Simulation summary

r2SCAN gives gallium on the antimony site adjacent to a tellurium atom occupying an antimony lattice site in GaSb (gallium antimonide) (charge state -1) (remark: such values missed their lab check, which had only other elements; one k-point can split like atoms by about 0.3 eV) an initial-state Ga 2p core-level binding energy shift relative to the pristine crystal for an atom 1.5 Å from the defect center of -0.41 eV, an initial-state Ga 2p core-level binding energy shift relative to the pristine crystal for an atom 2.2 Å from the defect center of -1.68 eV, an average change in gallium 2p binding energy from its perfect-crystal value for 2 atoms 3.2 Å from the defect center (initial-state approximation) of -0.74 eV, an average change in gallium 2p binding energy from its perfect-crystal value for 2 atoms 3.5 Å from the defect center (initial-state approximation) of 0.17 eV, an average change in antimony 3d binding energy from its perfect-crystal value for 4 atoms 3.7 Å from the defect center (initial-state approximation) of -0.23 eV and an initial-state Ga 2p core-level binding energy shift relative to the pristine crystal for an atom 4.4 Å from the defect center of -0.73 eV.

r2SCAN gives Be on Ga's site next to S on N's site in wurtzite GaN in P63mc (charge 0) (remark: such values missed their lab check, which had only other elements) an average change in gallium 2p binding energy from its perfect-crystal value for 2 atoms 2.8 Å from the defect center (initial-state approximation) of 0.41 eV, an initial-state Ga 2p core-level binding energy shift relative to the pristine crystal for an atom 2.9 Å from the defect center of 0.38 eV, an average change in gallium 2p binding energy from its perfect-crystal value for 4 atoms 3.2 Å from the defect center (initial-state approximation) of -0.06 eV, an average change in gallium 2p binding energy from its perfect-crystal value for 2 atoms 3.6 Å from the defect center (initial-state approximation) of -0.15 eV and an average change in gallium 2p binding energy from its perfect-crystal value for 2 atoms 3.8 Å from the defect center (initial-state approximation) of -0.16 eV.